Calculated properties

formula & symmetry & case & method & remark & result \\
\hline
Ge-Ge bond cleavage by F⁻ in the germanium cluster model Ge(GeH$_3$)(OH)$_2$-GeH$_3$ in water & - & 6 further explicit waters, etchant at 1 mol/L, associative path & PBE0-D3(BJ)/SMD//B3LYP-D4 & this method missed its lab check & Gibbs free energy of the product complex relative to the separated reactants at 25 °C 43.0 kJ/mol \\
amorphous Ga2O3 & - & Ga atom (bonded to 4 O at 1.84 to 1.89 Å) (the lower in coupling of 2 such), defect-free, quenched sample 7 & r²SCAN & such values missed their lab check; a learned potential made the glass & ⁷¹Ga quadrupole coupling constant (C_Q) -5.3 MHz; η (EFG) 0.54 \\
the transition state of the gas-phase abstraction Ni(tmeda)Cl2 + F → Ni(CH3N(CH3)CH2CHN(CH3)CH3)Cl2 + HF & - & doublet path; tmeda: tetramethylethylenediamine & ωB97X-D3(BJ) & spin-contaminated & modulus of the imaginary frequency ω‡ 246 cm-1; Ni–F distance for the extra bond between the two reactants 1.95 Å; Mayer bond order for the additional inter-reactant Ni-F bond 0.42; Σq_Hirshfeld (atoms of reactant 1) 0.33 e; excess of spin-up over spin-down electrons on the first reactant's atoms 1.02 \\
aqueous reaction HOCl + H16O2Si10 (SMILES O[Si]1(O)[SiH]2[SiH2][SiH]3[SiH2][SiH]([SiH2]2)[SiH2][SiH]1[SiH2]3) → HCl + H16O3Si10 (SMILES O[Si]1(O)O[SiH]2[SiH2][SiH]3[SiH2][SiH]([SiH2]2)[SiH2][SiH]1[SiH2]3) & - & undissociated molecules at 1 mol/L in pure water, no explicit solvent & ωB97M-V/SMD//B3LYP-D4 & checked against only a few measurements & change in Gibbs energy on reaction at 25 °C -430.3 kJ/mol; ΔE$_{rxn}$ (electronic) -435.9 kJ/mol \\
gas-phase ion-pair formation e⁻ + Nb(O)H(OiPr)2 → NbO(OiPr)2⁺ + H⁻ + e⁻ & - & - & PBE0-D3(BJ)//ωB97X-D3(BJ) & not checked against measurements & thermochemical threshold E$_{th}$(0 K) 9.28 eV \\
β-phase Si$_3$N$_4$ (0001) surface with areal densities of 6.0 NH$_2$/nm² and 6.0 NH/nm² & - & band of the Si-N stretch of NH2 bonded to Si (mixed with the motion of the slab's own bonds; the higher in wavenumber of 2 such; 2 modes per cell) at the reacting site after the step Ru(chd)(CO)3 → Ru(chd)(CO)2* + CO (chd = 1,3-cyclohexadiene), 1.5 nm² cell & rev-vdW-DF2 & the product may have lower forms & mean length of the bonds involved in the stretch 1.724 Å \\
(111) CdF$_2$ surface & - & reaction Cd(Me2amd)* + F* → Cd vacancy + CdF(Me2amd)(g) (Me2amd = N,N'-dimethylacetamidinate) at a top Cd atom (originally bonded to 7 F), 1.50 nm² cell & HSE06-D3(BJ)//r2SCAN+rVV10 & not checked against measurements; a state may be metastable & etch product desorption energy 3.94 eV \\
reaction Al(CH3CH(CH2)CH3)(EtCp)* → Al(EtCp)* + CH3CH(CH2)CH3* on Al-terminated Ni2Al3(10-11) & - & - & harmonic transition-state theory on r2SCAN+rVV10//rev-vdW-DF2 & the same calculation in rev-vdW-DF2 missed its lab check on barriers; an adsorbate's ring lies on the surface, and has nearly left its metal & base-10 logarithm of the forward reaction rate constant in s⁻¹ at 200 °C 7.3; base-10 logarithm of the forward reaction rate constant in s⁻¹ at 300 °C 8.3; base-10 logarithm of the forward reaction rate constant in s⁻¹ at 400 °C 8.9 \\
(0001) face of ruthenium with 25% of its hcp hollows filled by oxygen in a 2×2 superstructure & - & surface O atom (bonded to 2 Ru, and to Si of the adsorbate; 0.6 Å above the adsorbate-free surface's top heavy atom) beside reacted SiMeCl3 (split into CH3ClSi (on O and Ru) and 2 × Cl (on Ru)), coverage 0.99 per nm² & r2SCAN ΔSCF on r2SCAN+rVV10 geometries & its lab check passed, but had no case like this; other products may be lower & O 1s binding energy (referenced to the Fermi level, calibrated to one measured line) 529.90 eV \\
o-Hf$_{0.5}$Zr$_{0.5}$O$_2$ (Pca2_1) anion-doped with S on 1.56% of the anion sublattice & - & stress-free, one quasi-random Hf16Zr16O63S cell, uniform polarization reversal through the tetragonal structure & r2SCAN+rVV10 & not checked against measurements & polarisation switching barrier 73.1 meV per formula unit; relative energy of the reversed state (initial state = 0, dopants not redistributed) 1.8 meV per formula unit; half the switched polarization along c 55.9 μC/cm2 \\
wurtzite AlN & P6$_3$mc, No. 186 & Li$_\text{Al}$–Mg$_\text{Al}$ complex, in its lowest form at each charge & r²SCAN & not checked against measurements & lowest eigenvalue of the elastic dipole tensor in charge state -1, with the Fermi level at the VBM (positive for lattice expansion) 1.4 eV; intermediate principal value of the elastic dipole tensor (positive = expansive) for charge state -1, Fermi level at the VBM 15.4 eV; P$_{max}$(q = -1, E$_F$ = E$_{VBM}$), largest eigenvalue of the elastic dipole tensor (positive = expansion) 19.2 eV \\
a shorted capacitor of polar (Pca21) Hf0.5Zr0.5O2 (111) between Pt(111) electrodes & - & 6 cation planes thick, ordered alloy, fcc Pt strained to fit the film, abrupt single-domain model, polarization counted from cubic fluorite, with 1/2 O added and 1/2 H added for each outermost cation at its top interface, polarized toward the top interface, at the interface that the polarization points toward & r2SCAN+rVV10 & not checked against measurements; an electrode reconstructed; the film reconstructed here & O(film)–Pt(electrode) contacts per unit interface area 8.8 per nm²; minimum d(O–Pt) across the interface (film O, electrode Pt) 2.07 Å; mean interfacial bond length between film O and electrode Pt 2.19 Å; Hf(film)–Pt(electrode) contacts per unit interface area 6.6 per nm²; minimum d(Hf–Pt) across the interface (film Hf, electrode Pt) 3.32 Å; mean interfacial bond length between film Hf and electrode Pt 3.49 Å \\
F_O defect in a-In-Ga-O (In/Ga = 1/2) & - & at an O site originally bonded to Ga at 1.94 Å, Ga at 1.97 Å, In at 2.19 Å & HISS & a learned potential made the glass; not checked against measurements; one site in one model & Fermi level, counted upwards from the conduction band minimum, at which the ion takes two electrons and parts into a neutral O vacancy and a distant ion (charge +1) 0.54 eV \\
threefold-coordinated Si with two O and one Si neighbours and an unpaired dangling bond, near the SiO$_2$/Si(111) interface & - & 1.4 Å into the amorphous SiO2 from interface 1, total charge 0, reaction: Si-H → bare Si + H in a nearby bond & r²SCAN & one path at one site in one model; the same calculation in HSE06 missed its lab check & activation energy of the forward reaction 3.33 eV \\
zinc-blende InP & - & Ru$_\text{In}$ defect, net spin 0 μB at charge +1 and 1 μB at charge 0 & r²SCAN & this method missed its lab check & trap level E$_t$ − E$_v$ (+1/0) 0.68 eV; trap depth E$_c$ − E$_t$ (+1/0) 0.34 eV \\
a-In–Ga–Zn–O with cation ratio In:Ga:Zn = 3:1:1 & - & O atom (bonded to 3 In; to 4 In without the defect; 1.90 Å from the defect) at interstitial H (charge -1; as a hydroxyl; nearest metals In at 2.4 Å, In at 2.7 Å, In at 2.7 Å, In at 3.0 Å and Ga at 3.2 Å) & HSE06 on r2SCAN geometries & such values missed their lab check; a learned potential made the glass; the structure isn't a minimum in HSE06; it may ionize in a larger cell; metals trap two of the electrons, and in HSE06 such forms are almost never as stable as charge +1 & ¹⁷O quadrupolar coupling constant C_Q -1.41 MHz \\
corundum (Al$_2$O$_3$) & - & Se$_\text{O}$ defect, charge +4, Se relaxed off the site, like an interstitial beside a vacancy, no free-carrier scattering, 1e20 defects/cm³ & HSE06 (partly with r2SCAN force constants) + T-matrix and Boltzmann transport & the same calculation in r2SCAN missed its lab check on dopants that give free carriers; the defect's scattering is probably a little low & average inverse phonon lifetime due to defects at 2 THz 4.2 ns⁻¹; average inverse phonon lifetime due to defects at 3 THz 64 ns⁻¹; average inverse phonon lifetime due to defects at 4 THz 190 ns⁻¹; average inverse phonon lifetime due to defects at 6 THz 400 ns⁻¹; average inverse phonon lifetime due to defects at 8 THz 370 ns⁻¹; average inverse phonon lifetime due to defects at 12 THz 310 ns⁻¹ \\
wurtzite GaN & - & Be$_\text{Ga}$–V$_\text{Ga}$ complex, net spin 1 μB at charge +1 and 0 μB at charge 0, in a metastable form at charge 0 & r²SCAN & the same atoms are lower as another defect; a lower electronic state was found; from an extrapolated curve; such barriers missed their lab check, and real ones can be far lower & classical hole capture barrier at charge 0 from the configuration coordinate diagram 0.22 eV \\
non-crystalline InGaZnO$_4$ & - & O atom (bonded to 2 In, 1 Ga and 1 Zn; 2.77 Å from the defect) at an O vacancy with one H 2.2 Å away (charge -1; as H on metal; the missing O was bonded to 1 In, 1 Ga and 1 Zn; the metals nearest to the vacant site are In at 1.6 Å, Ga at 1.7 Å, Zn at 2.5 Å, Zn at 2.7 Å and Ga at 3.7 Å) & LAK on r2SCAN geometries & such values missed their lab check; a learned potential made the glass; metals trap two of the electrons, and in HSE06 such forms are almost never as stable as charge +1 & ¹⁷O quadrupolar coupling constant C_Q -2.91 MHz \\
reaction Mo(N(CH3)2)4(g) → Mo(s) + 8/3 CH3NCH2(g) + 2/3 N2(g) + 8/3 CH4(g) & - & - & optB88-vdW//rev-vdW-DF2 & this method missed its lab check, putting depositions too far uphill & reaction energy from total electronic energies 0.33 eV; free energy of reaction, ΔG$_r$, at 200 °C and a partial pressure of 1 bar for each gas -3.61 eV; free energy of reaction, ΔG$_r$, at 300 °C and a partial pressure of 1 bar for each gas -4.34 eV; free energy of reaction, ΔG$_r$, at 400 °C and a partial pressure of 1 bar for each gas -5.07 eV \\
amorphous GaZnO_x (Ga/Zn = 1/2) & - & O atom (bonded to 4 Zn; 3.06 Å from the defect) at interstitial H (charge -1; as H on metal; nearest metals Zn at 1.6 Å, Zn at 1.7 Å, Zn at 2.9 Å, Zn at 3.1 Å and Ga at 3.2 Å) & HSE06 on r2SCAN geometries & such values missed their lab check; a learned potential made the glass; usually not the lowest form at this charge; the sign means little, as η is near 1 & ¹⁷O quadrupolar coupling constant C_Q 2.57 MHz \\
Ge(111) whose top-layer Ge atoms each carry one F & - & etch step (*Ge)GeF3 + HCl(g) → *GeH + GeClF3(g) (HCl breaking the last Ge-Ge back bond; once the site has reacted with 2 F2), 1.25 nm² cell & HSE06-D3(BJ)//r2SCAN+rVV10 & not checked against measurements; an adsorbed atom starts beneath the surface & pre-reaction adsorption energy, negative for a bound state -0.22 eV; reaction energy from the separated reactants to the separated products, at the best site found -0.29 eV \\
reaction SiF(OH)$_2$(CH$_3$) + S(O)$_2$(OH)(OOH) → SiF(OH)$_2$(OCH$_3$) + H$_2$SO$_4$ in aqueous solution & - & undissociated molecules at 1 mol/L in pure water, no explicit solvent & PBE0-D3(BJ)/SMD//B3LYP-D4 & checked against only a few measurements & change in Gibbs energy on reaction at 25 °C -336.7 kJ/mol \\
cubic rocksalt (B1) AlN with gallium and lutetium substituting 12.5% and 12.5% of the cations, respectively & - & stress-free, one quasi-random Al36Ga6Lu6N48 cell & LDA & not checked against measurements & unit-cell parameter a 4.144 Å \\
diffusion of the interstitial C along the coincidence interface of Si-terminated NiSi2(111) with Si-terminated 3C-SiC(111) & - & matched at 9:13 surface cells, rotated by 13.9°, SiC strained by 2.9% and 2.9% & RPBE & the same calculation in r2SCAN missed its lab check; an idealized interface; some host atoms leave their sites in the lowest form & E$_{segr}$ vs the same defect in bulk NiSi$_2$ (<0 = bound) -1.68 eV \\
CH3OH adsorbed on Rh(111) precovered with 1.9 (EtCp) per nm² & - & 1.57 nm² cell & rev-vdW-DF2 & this method missed its lab check on clean surfaces & binding energy to the surface (negative if bound) -0.60 eV \\
a-Ta$_2$O$_5$ with 4.7 OH/nm² & - & reaction O-H* + O-AlMe(OiPr)* → (O)2Al(OiPr)* + CH4 (later ligand exchange; following O-H* + AlMe2(OiPr) → O-AlMe(OiPr)* + CH4; the grafted Al is bonded to one O and one OH of the surface), 1.27 nm² cell & r2SCAN+rVV10 & one patch of a glass that a learned potential made & net Bader charge of the reacting H atom at the saddle point 0.50 e; net Bader charge of the reacting Al atom at the saddle point 2.57 e; net Bader charge of the reacting C atom at the saddle point -0.67 e \\
gaseous AsH2(SMe) & - & name: (methanethiolato)arsine & binary-encounter-Bethe (BEB) theory on G0W0 levels//ωB97X-D3(BJ) & not checked against measurements & total electron impact ionisation cross-section at 10 eV 0.168 Å²; total electron impact ionisation cross-section at 12 eV 1.06 Å²; total electron impact ionisation cross-section at 15 eV 2.77 Å²; total electron impact ionisation cross-section at 20 eV 5.78 Å²; total electron impact ionisation cross-section at 30 eV 9.64 Å²; total electron impact ionisation cross-section at 50 eV 12.1 Å² \\
the gas-phase dissociative ionization e⁻ + WCl5(NHtBu) → WCl5⁺ + NHtBu + 2 e⁻ & - & - & r2SCAN-D4//ωB97X-D3(BJ) & not checked against measurements & thermochemical threshold E$_{th}$(0 K) 10.58 eV \\
bare Cu$_2$O (111) substrate & - & surface Cu atom (bonded to O, and to Cl of the adsorbate; 0.7 Å below the adsorbate-free surface's top heavy atom; Cu-O 1.89 Å, Cu-adsorbate Cl 2.24 Å) beside reacted SiCl4 (split into Cl3Si (on Cu and O) and Cl (on Cu)), coverage 0.81 per nm² & r2SCAN ΔSCF on r2SCAN+rVV10 geometries & its lab check passed, but had no case like this; another termination may be more stable; the surface is metastable, as it has a lower form; includes a rearrangement of the slab; its calibration, in a metal, may not carry over; other products may be lower; less sure for a transition metal in a compound & E$_B$(Cu 2p3/2) (adsorbate-free surface E$_{vac}$ = 0, calibrated to one experimental line) 937.82 eV \\
first transition state in the aqueous oxidation of the Si-Ge bond of SiH(GeH3)(OH)-GeH3 (a cluster model of SiGe) by H2O2 with HCl & - & 3 further explicit waters, etchant at 1 mol/L, its parts already together, multistep oxidation; at this point: Si-O forms and H transfer & ωB97M-V/SMD//B3LYP-D4 & - & Wiberg bond index (WBI) for the Si-Ge bond to the departing group 0.97; IAO-derived charge of the silicon center 0.68 e; partial charge on the leaving germanium from intrinsic atomic orbital analysis 0.23 e; Wiberg index of the developing Si···O bond 0.42 \\
atomic H adsorbed on Al-terminated γ-TiAl(110) precovered with 21.2 F per nm² & - & 1.37 nm² cell & rev-vdW-DF2 & this method missed its lab check on clean surfaces; the surface itself rearranges; the layer rearranges into a lower form than its reference; an adsorbed state may be short-lived; may include a further rebuilding of the surface; the layer is metastable & E$_f$ [reference species: H$_2$(g)] -0.21 eV; ΔE$_{ads}$ relative to the clean surface (positive = weaker adsorption) 0.36 eV \\